compound  symmetry  system  functional  remark  result  observed
molybdenum(IV) telluride  P6$_3$mc  at the lattice parameters of TiTe$_2$  MS-PBEl  doubtful: the gap is so narrow that the bands may be crossed or inverted  theoretical band gap 0.07 eV  unstrained MoTe2 (phase not stated): band gap 1.0 eV (approximate)
Cu2ZnGeTe4  I-4  -  DFT-LDA  doubtful: it includes the strain energy of another functional's geometry  formation energy per atom -0.13 eV per atom  -
MgRh$_4$In$_3$  Cmmm  -  vdW-DF2  -  N(E) within ~0.2 eV of E$_F$ 0.200 states/eV per atom  -
zirconium orthogermanate  Cmmm  -  r2SCAN meta-GGA  -  lowest zone-centre optic mode frequency (negative when imaginary) 132.1 cm^-1  -